First-principles data

r2SCAN, with independent particles gives MgRh3Al2 [P4/mmm] a film extinction coefficient at 248 nm of 1.30 and an index of refraction of the film at 248 nm of 1.84.
r2SCAN+rVV10 with the gap of HSE06, with independent particles predicts that Li2ZnSnTe4 [I-4] has a film extinction coefficient at 248 nm of 1.86 and an index of refraction of the film at 248 nm of 2.79.
r2SCAN with the gap of HSE06, with independent particles gives AgCdGaTeSe2 [C2221] a film extinction coefficient at 248 nm of 1.45 and an index of refraction of the film at 248 nm of 2.77.
r2SCAN with the gap of HSE06, with independent particles predicts that Na2MgCd3Al2Te8 [P-4] has a film extinction coefficient at 248 nm of 1.61 and an index of refraction of the film at 248 nm of 2.79.
r2SCAN with the gap of HSE06, with independent particles gives MgTi10WO24 [Immm] a film extinction coefficient at 248 nm of 1.42 and an index of refraction of the film at 248 nm of 3.20.
r2SCAN+rVV10 with the gap of HSE06, with independent particles gives Bi12Ir15Sb5S16 [R3] a film extinction coefficient at 248 nm of 2.64 and an index of refraction of the film at 248 nm of 2.89.
r2SCAN, with independent particles gives Ta3N [R-3c] a film extinction coefficient at 248 nm of 2.52 and an index of refraction of the film at 248 nm of 2.13.
r2SCAN, with independent particles predicts that Pm3Zn2 [P4/mmm] has a film extinction coefficient at 248 nm of 2.17 and an index of refraction of the film at 248 nm of 1.15.
r2SCAN with the gap of HSE06, with independent particles gives Sr6Ca2MgTe9 [P-3m1] a film extinction coefficient at 248 nm of 1.55 and an index of refraction of the film at 248 nm of 2.73.
r2SCAN with the gap of HSE06, with independent particles gives Bi6O6TeBr4 [R-3m] a film extinction coefficient at 248 nm of 1.85 and an index of refraction of the film at 248 nm of 2.47.
r2SCAN+rVV10, with independent particles gives La3RuON4 [I4/mcm] a film extinction coefficient at 248 nm of 1.43 and an index of refraction of the film at 248 nm of 2.54.
r2SCAN+D4, with independent particles predicts that Ta6C5 [R-3m] has a film extinction coefficient at 248 nm of 2.14 and an index of refraction of the film at 248 nm of 2.69.
r2SCAN+U with the gap of HSE06, with independent particles predicts that Cu4Co3AlO8 [P63/mmc] has a film extinction coefficient at 248 nm of 1.64 and an index of refraction of the film at 248 nm of 2.85.
r2SCAN with the gap of HSE06, with independent particles gives Sr5Ca4MgTe10 [P-1] a film extinction coefficient at 248 nm of 1.43 and an index of refraction of the film at 248 nm of 2.87.
r2SCAN+rVV10 with the gap of HSE06, with independent particles gives MgGa2Te4 [I-4] a film extinction coefficient at 248 nm of 1.97 and an index of refraction of the film at 248 nm of 2.99.
r2SCAN with the gap of HSE06, with independent particles predicts that Bi4GeO7Te [Pmc21] has a film extinction coefficient at 248 nm of 1.87 and an index of refraction of the film at 248 nm of 2.45.
r2SCAN+U with the gap of HSE06, with independent particles predicts that Cu2PdO4 [Imma] has a film extinction coefficient at 248 nm of 1.91 and an index of refraction of the film at 248 nm of 2.31.
r2SCAN with the gap of HSE06, with independent particles gives Sr4Ca5MgTe10 [R-3m] a film extinction coefficient at 248 nm of 1.61 and an index of refraction of the film at 248 nm of 2.82.
r2SCAN+rVV10 with the gap of HSE06, with independent particles gives PbSn3Te4 [Pm-3m] a film extinction coefficient at 248 nm of 1.98 and an index of refraction of the film at 248 nm of 0.53.
r2SCAN, with independent particles gives Sr2Nb5O9 [P4/mmm] a film extinction coefficient at 248 nm of 1.00 and an index of refraction of the film at 248 nm of 2.33.
r2SCAN with the gap of HSE06, with independent particles predicts that Hg2ZnTe3 [Cmc21] has a film extinction coefficient at 248 nm of 1.44 and an index of refraction of the film at 248 nm of 2.08.